{"formula": "C13H7N3Se", "sg": "P21", "xc": "G0W0 from r2SCAN, before the exciton", "calculated G₀W₀ quasiparticle gap (excitonic effects neglected) [eV]": 2.16}
{"formula": "SnP2S6", "sg": "R3, No. 146", "xc": "G0W0 from r2SCAN, before the exciton", "calculated G₀W₀ quasiparticle gap (excitonic effects neglected) [eV]": 2.48}
{"formula": "Mg3Cs4F10", "sg": "Cmce, No. 64", "xc": "G0W0 from r2SCAN, before the exciton", "calculated G₀W₀ quasiparticle gap (excitonic effects neglected) [eV]": 10.84}
{"formula": "orthorhombic InLaO3", "xc": "G0W0 from r2SCAN, before the exciton", "calculated G₀W₀ quasiparticle gap (excitonic effects neglected) [eV]": 4.73}
{"formula": "MgAlPO4F2", "sg": "Pna21, No. 33", "xc": "G0W0 from r2SCAN, before the exciton", "calculated G₀W₀ quasiparticle gap (excitonic effects neglected) [eV]": 10.10}
{"formula": "Rb4NaGeO3N2H3", "sg": "P-1, No. 2", "xc": "G0W0 from r2SCAN, before the exciton", "calculated G₀W₀ quasiparticle gap (excitonic effects neglected) [eV]": 4.22}
{"formula": "Rb3K(BF4)4", "sg": "Pm", "xc": "G0W0 from r2SCAN, before the exciton", "calculated G₀W₀ quasiparticle gap (excitonic effects neglected) [eV]": 13.50}
{"formula": "VK3O4", "sg": "I-42m, No. 121", "xc": "G0W0 from r2SCAN, before the exciton", "calculated G₀W₀ quasiparticle gap (excitonic effects neglected) [eV]": 6.67}
{"formula": "scheelite-type VYO4", "sg": "I41/a, No. 88", "xc": "G0W0 from r2SCAN, before the exciton", "calculated G₀W₀ quasiparticle gap (excitonic effects neglected) [eV]": 4.80}
{"formula": "Y2SrBa3Sb2O12", "sg": "R3, No. 146", "xc": "G0W0 from r2SCAN, before the exciton", "calculated G₀W₀ quasiparticle gap (excitonic effects neglected) [eV]": 6.45}
{"formula": "quartz-type BPO4", "xc": "G0W0 from r2SCAN, before the exciton", "calculated G₀W₀ quasiparticle gap (excitonic effects neglected) [eV]": 11.23}
{"formula": "RbScC2O6", "sg": "C2/c, No. 15", "xc": "G0W0 from r2SCAN, before the exciton", "calculated G₀W₀ quasiparticle gap (excitonic effects neglected) [eV]": 7.35}
{"formula": "HfPdBa2O6", "sg": "Fm-3m, No. 225", "xc": "G0W0 from r2SCAN, before the exciton", "calculated G₀W₀ quasiparticle gap (excitonic effects neglected) [eV]": 2.97}
{"formula": "MgB2O4", "sg": "C2/c", "xc": "G0W0 from r2SCAN, before the exciton", "calculated G₀W₀ quasiparticle gap (excitonic effects neglected) [eV]": 10.48}
{"formula": "C26H26O2N10S14", "sg": "P-1", "xc": "G0W0 from r2SCAN, before the exciton", "calculated G₀W₀ quasiparticle gap (excitonic effects neglected) [eV]": 3.24}
{"formula": "CaScSi3O9H", "sg": "P-1, No. 2", "xc": "G0W0 from r2SCAN, before the exciton", "calculated G₀W₀ quasiparticle gap (excitonic effects neglected) [eV]": 8.94}